At the PBEsol + transition-state theory with r²SCAN vibrations level, Al3Zr (I4/mmm) (D0_23 structure, 0.2 at.% excess Zr) (remark: the same calculation in r2SCAN missed its lab check on diffusion in compounds; a lower path may exist) shows a local Arrhenius slope −kB ∂ln D/∂(1/T) at 300 °C for net-transport, non-tracer D of Zr within the basal plane of 2.33 eV, a log10 of the mass-transport (not tracer) diffusion coefficient of Zr in cm²/s at 100 °C in the basal plane of -36.2, a log10 of the mass-transport (not tracer) diffusion coefficient of Zr in cm²/s at 300 °C in the basal plane of -25.2 and a log10 of the mass-transport (not tracer) diffusion coefficient of Zr in cm²/s at 400 °C in the basal plane of -22.2.

According to RPBE + transition-state theory with r²SCAN vibrations, ZrSi (Cmcm) (0.2 atomic percent excess zirconium) (remark: the same calculation in r2SCAN missed its lab check on diffusion in compounds; a lower path may exist) has an Ea of Zr net-transport diffusivity (not tracer) at 300 °C, ∥ c of 2.39 eV, a lg D of Zr parallel to c at 100 °C, mass-transport diffusivity rather than tracer diffusivity, D in cm² s⁻¹ of -36.2, a lg D of Zr parallel to c at 300 °C, mass-transport diffusivity rather than tracer diffusivity, D in cm² s⁻¹ of -24.9 and a lg D of Zr parallel to c at 400 °C, mass-transport diffusivity rather than tracer diffusivity, D in cm² s⁻¹ of -21.8.

According to RPBE + transition-state theory with r²SCAN vibrations, ZrSi2 (Cmcm) (0.2 at.% excess Si) (remark: the same calculation in r2SCAN missed its lab check on diffusion in compounds; a lower path may exist) has an activation energy for net-transport (not tracer) diffusion of Zr along the a axis at 300 °C of 2.84 eV, a log₁₀ of the a-axis Zr diffusivity for net mass transport (not the tracer diffusivity) in cm²/s at 100 °C of -44.7, a log₁₀ of the a-axis Zr diffusivity for net mass transport (not the tracer diffusivity) in cm²/s at 300 °C of -31.2 and a log₁₀ of the a-axis Zr diffusivity for net mass transport (not the tracer diffusivity) in cm²/s at 400 °C of -27.5.